Calculated properties

monoclinic HfO2 in P21/c, Lu on Hf's site next to Nb on Hf's site, charge +1, spin 1/2, about C1 symmetry, nucleus: Hf with 7 O at 2.06 to 2.18 Å, 2.16 Å from the atom with the most spin; r2SCAN on HSE06 geometries (remark: the isotropic part lacks core polarization); isotropic hyperfine coupling constant of ¹⁷⁷Hf -15.9 MHz; dipolar ¹⁷⁷Hf hyperfine coupling constant T (A∥ = a_iso + 2T) -0.54 MHz
ZrHfO4 in Pc, No. 7, W_{Hf} center, polar orthorhombic phase, Hf and Zr in alternate (001) planes, charge 0, spin 1, about C1 symmetry, nucleus: Hf with 7 O at 2.03 to 2.26 Å, 3.5 Å from the atom with the most spin; DD-PBE0 on HSE06 geometries (remark: hardly checked against measurements for such a metal; the isotropic part lacks core polarization); isotropic hyperfine coupling constant of ¹⁷⁷Hf 7.01 MHz; dipolar ¹⁷⁷Hf hyperfine coupling constant T (A∥ = a_iso + 2T) 0.32 MHz